Computed values

## LiSrAs (Pnma), (111) face
r2SCAN results
surface energy: 0.78 J/m²

## CaNi3 (R-3m), (10-10) face
r2SCAN results
surface energy: 1.52 J/m²

## V4Al2CN (P-3m1), (0001) face
r2SCAN results
surface energy: 2.57 J/m²

## Ta4Ni2C (Fd-3m), (110) face, spin-restricted
r2SCAN results
surface energy: 3.17 J/m²

## A15 Ti3Ir, (210) face
r2SCAN results
surface energy: 2.16 J/m²

## hP12-tungsten diboride (P63/mmc), (10-12) face
r2SCAN results
surface energy: 2.44 J/m²

## epsilon-Hf3N2, (01-15) face
r2SCAN results
surface energy: 1.81 J/m²

## CoTa3S6 (P6322), (0001) face, differently terminated
r2SCAN results
surface energy: 0.61 J/m²

## gadolinium scandium oxide (Pnma), (001) face
r2SCAN results
surface energy: 1.51 J/m²

## SrAlSiH (P3m1), (0001) face
r2SCAN results
remark: may be polar
surface energy: 0.80 J/m²

## HfTi5N5 (Cm), (131) surface
r2SCAN results
surface energy: 1.64 J/m²

## MgCd3Te4 (Amm2), (124) face
r2SCAN results
surface energy: 0.30 J/m²

## TaMn3 (P3m1), (01-11) face
r2SCAN results
surface energy: 2.43 J/m²

## NaAgCdS2 (P3m1), (10-12) face
r²SCAN+rVV10 results
remark: may be polar
surface energy: 0.53 J/m²

## Zr7Ir3 (P63mc), (10-11) face
r2SCAN results
surface energy: 1.88 J/m²

## ThNi5P2 (Immm), (103) face, spin-restricted
PBEsol results
surface energy: 1.60 J/m²